Calculated properties

N12-SX predicts that a 2D sheet of orthorhombic Sn₂CdS₃ (Imm2, #44) (thickness 1 layer) has a calculated lowest direct bandgap of 1.971 eV.

HSEsol+SOC gives monoclinic TiGeTe₆ (C2/m, #12) a calculated lowest direct bandgap of 0.591 eV.

HSE06 hybrid DFT gives a (100) slab of tetragonal Ag₂MgSiS₄ (I4̄2m, #121) (11.0-Å-thick slab) a calculated lowest direct bandgap of 2.762 eV.

HSE06 hybrid DFT gives a (100) slab of tetragonal La₂SrS₂F₄ (I4/mmm, #139) (4.0-Å-thick slab) a calculated lowest direct bandgap of 4.538 eV.